Formula & Space group & Theory & Formation energy per atom [eV atom⁻¹] \\
\hline
PtSnHf$_{2}$Te$_{8}$ & No. 156 & rVV10 & -0.48 \\